First-principles data

Within binary-encounter-Bethe (BEB) theory on G0W0 levels//ωB97X-D3(BJ), gaseous NiOI (name: iodooxonickel) (remark: not checked against measurements) is found to have a total ionization cross section at an incident electron energy of 10 eV of 0.0324 Å², a total ionization cross section at an incident electron energy of 12 eV of 0.834 Å², a total ionization cross section at an incident electron energy of 15 eV of 2.41 Å², a total ionization cross section at an incident electron energy of 20 eV of 4.68 Å², a total ionization cross section at an incident electron energy of 30 eV of 7.50 Å² and a total ionization cross section at an incident electron energy of 50 eV of 9.58 Å².

Within LAK ΔSCF on r²SCAN geometries, an O atom (neighbours Zn at 2.00 Å (which has 5 O), Zn at 2.02 Å (5 O), Zn at 2.06 Å (4 O), Zn at 2.17 Å (5 O), In at 2.17 Å (6 O)) in amorphous oxide of In and Zn in the atomic ratio 1:5 (quenched structure 3, no defects) (remark: not checked against measurements; a learned potential made the glass) is found to have an O 1s chemical shift in binding energy, referenced to the average of all O sites in the defect-free film of -0.68 eV.

polar orthorhombic (Pca21) Hf$_{0.5}$Zr$_{0.5}$O$_{2}$ (biaxially strained (+2%) (101) film, single Hf$_{16}$Zr$_{16}$O$_{64}$ SQS, coherent polarization reversal, O-crossing path through Pbcm (cation planes traversed)) was studied in r2SCAN (remark: not checked against measurements), where its polarization reversal barrier equals 193.3 meV per formula unit and its c-axis spontaneous polarization, half the polarization change on switching equals 72.2 μC/cm².

Within r²SCAN+rVV10, an unsupported (110) nanosheet comprising 2 cationic layers of t-ZrO$_{2}$ (P42/nmc) (indexed with a = 3.6 Å, b = 3.6 Å, c = 5.2 Å, slab cell relaxed in plane, per-area values normalized to the as-cut area, no adsorbates) (remark: not checked against measurements) is found to have a bulk energy difference ΔE, parent phase minus monoclinic (P21/c) phase of 60.9 meV per cation.

the reaction Co(EtCp)* + O* → Co(cyclo[C(CHCH3)CHCHCHCH])* + OH* on Co(0001) was studied in harmonic transition-state theory on rev-vdW-DF2 (remark: this method missed its lab check on barriers; an adsorbate's ring lies on the surface, and has nearly left its metal), where its log10 of the reverse rate constant in s⁻¹ at 300 °C, per site at unit coverages equals 8.0.

Within PBEsol, an isolated W adatom on Ru(0001) whose top layer contains Sb at a fraction of 1/4 (remark: the adatom is metastable, as it's lower once it enters or rearranges the surface; the added element's arrangement is assumed) is found to have a nearest-neighbor Ru distance at the lowest-energy site of 2.32 angstrom, a perpendicular height over the clean surface's highest atom, in the most favorable site of 1.30 angstrom, a Bader charge q in the most favorable site of 0.45 e and a size of the adatom's Hirshfeld spin moment at its lowest-energy binding site of 0.00 μB.

Within RPBE on r²SCAN geometries, an V atom occupying an Ta site in amorphous Ta$_{50}$N$_{32}$O$_{18}$ (site-averaged) (remark: not checked against measurements; a learned potential made the glass) is found to have a substitutional energy with respect to bulk vanadium and bulk tantalum of -0.35 eV.

Hf$_{0.5}$Zr$_{0.5}$O$_{2}$ (polar orthorhombic Pca2₁) doped with Tb on 18.8% of the cation sublattice and charge-balanced by vacancies on 4.69% of O sites (unstressed, one Hf$_{13}$Zr$_{13}$Tb$_{6}$O$_{61}$ special quasi-random structure, single-domain, long axis labelled 1, positive 3 along the polarization relative to the fluorite parent phase) was studied in PBEsol (remark: not checked against measurements; the polar phase is strongly distorted; a more distorted form of the stress-free polar phase is lower), where its C$_{44}$ equals 50 GPa, its C$_{55}$ equals 63 GPa and its C$_{66}$ equals 75 GPa.

Within HSE06+rVV10 on r²SCAN+rVV10 geometries, one Pb atom on free-standing monolayer 1H-WS2 with two neighbouring S vacancies in the upper face (where it lands from above, in a periodic sheet of 79 atoms) is found to have a HOMO energy relative to the vacuum level on the atom's side of -5.43 eV and an ε$_{LUMO}$ relative to E$_{vac}$ on the atom's side of -4.56 eV.

Within optB88-vdW//rev-vdW-DF2, Hf(NH2)F4 adsorbed on Hf/N-terminated HfN(100) (remark: the same calculation in rev-vdW-DF2 missed its lab check) is found to have an E$_{form}$ using solid Hf and HF, NH$_{3}$ and H$_{2}$ gases as references of -12.45 eV.

Within HSE06, interstitial Ca in zinc blende GaAs (in the most stable geometry along its diffusion pathway) (remark: the same calculation in r2SCAN missed its lab check) is found to have an isotropic elastic dipole in charge state +2 with the Fermi level at the VBM (positive for lattice expansion) of 12.7 eV.

An O atom (bonded to 3 In and 1 Ga; 2.57 Å from the defect) at interstitial H (charge -1; as H on metal; nearest metals In at 1.9 Å, In at 2.0 Å, In at 2.7 Å, In at 2.9 Å and In at 3.5 Å) in a-InGaZnO (In:Ga:Zn = 4:1:1) was studied in HSE06 on r²SCAN geometries (remark: such values missed their lab check; a learned potential made the glass; usually not the lowest form at this charge), where its ¹⁷O QCC (C_Q) equals -2.82 MHz.

A Ga atom (bonded to 4 O; 3.16 Å from the defect) (the higher in coupling of 2 such) at an O vacancy with two H 4.2 and 7.2 Å away (charge +2; as one H on metal and a hydroxyl; the missing O was bonded to 3 Ga; the metals nearest to the vacant site are Ga at 1.9 Å, Ga at 2.2 Å, Ga at 2.3 Å, Ga at 3.0 Å and Ga at 3.0 Å) in amorphous oxide of In and Ga in the atomic ratio 1:5 was studied in HSE06 on r²SCAN geometries (remark: such values missed their lab check; a learned potential made the glass), where its quadrupole interaction constant C_Q of the ⁷¹Ga nucleus equals 18.3 MHz.

Within PBEsol on HSE06 geometries, interstitial H (charge +1; 1.4 Å into the amorphous SiO2 from the interface at the Si face (0001) of 4H-SiC; nearest its centre are H at 0.0 Å, O at 1.0 Å and Si at 2.4 Å) in a stack of 4H-SiC with a nitrided SiO$_{2}$ dielectric on its polar faces (remark: atoms' shifts narrowly missed their lab check; one small model of the interface) is found to have a defect-induced initial-state O 1s CLS of a single atom at 1.0 Å from the centre of the defect of 3.21 eV, a defect-induced Si 2p XPS binding energy shift in the initial-state approximation for the one atom of the lower-valued of 2 types located 2.4 Å from the center of the defect of 1.12 eV, a defect-induced Si 2p core-level binding energy shift (initial-state approximation, single atom at 2.4 Å from the defect centre, higher-valued of 2 groups there) of 1.29 eV, a defect-induced initial-state O 1s CLS of a single atom at 2.5 Å from the centre of the defect of 0.70 eV, a defect-induced initial-state N 1s CLS of a single atom at 2.6 Å from the centre of the defect of 0.74 eV and a defect-induced initial-state O 1s CLS of a single atom at 2.7 Å from the centre of the defect of 0.96 eV.

Within HSE06+D3(BJ), S_O near the a-HfO$_{2}$/monolayer MoS$_{2}$ interface (d = 6.0 Å from interface 1 into a-HfO$_{2}$, local coordination 3 × Hf) (remark: one site in one model) is found to have a net spin magnetic moment in charge state +1 of 1 μB, a shortest interatomic distance from the S atom to a bonded neighbour, Hf, charge state +1 of 2.497 angstrom, an intrinsic atomic orbital (IAO) partial charge of S in charge state +1 of -0.12 e and a Hirshfeld spin population of the most spin-polarized atom, S, charge state +1 of 0.61 μB.

A Zn atom (bonded to 4 O; 3.76 Å from the defect) at an O vacancy holding one H (charge -1; as H on metal; the missing O was bonded to 4 In; nearest metals In at 2.0 Å, In at 2.4 Å, Zn at 2.6 Å, In at 2.8 Å and In at 2.8 Å) in a-InGaZnO (In:Ga:Zn = 10:1:1) was studied in HSE06 on r²SCAN geometries (remark: such values missed their lab check; a learned potential made the glass; it may ionize in a larger cell; metals trap two of the electrons, and in HSE06 such forms are almost never as stable as charge +1; includes a lasting rearrangement of the glass; the sign means little, as η is near 1), where its ⁶⁷Zn quadrupole coupling C_Q (eQV_zz/h) equals -6.2 MHz.